Simulation summary

molybdenite (MoS₂) (space group P6₃/mmc), Ruᵢ defect
functional: r2SCAN+rVV10
remark: this charge state isn't settled
distance from the Ru atom to its nearest neighbour, S (charge 0): 2.18 Å

zinc-blende CdS (space group F4̄3m), Ruᵢ defect
functional: DFT-r2SCAN
distance from the Ru atom to its nearest neighbour, S (charge +3): 2.42 Å
distance from the Ru atom to its nearest neighbour, S (charge +2): 2.42 Å
distance from the Ru atom to its nearest neighbour, S (charge +1): 2.51 Å
distance from the Ru atom to its nearest neighbour, S (charge 0): 2.29 Å